Calculated properties

compound  space group  method  result
Nb$_3$TeCl$_7$  P3m1  r2SCAN with spin-orbit coupling  linear-in-k spin-splitting parameter of the valence band edge from r²SCAN 0.07 eV Å; valence-band-edge valley splitting calculated with r²SCAN 0.000 meV
Li$_6$NiZn$_2$Si$_3$  Imm2  r²SCAN  second-largest principal plasma energy ħω_p as a fraction of the largest 0.95